First-principles data

Within r²SCAN+rVV10, a monoclinic AlCl₃(111̄) slab (No. 12) is found to have an E_surf of 0.2 J/m^2.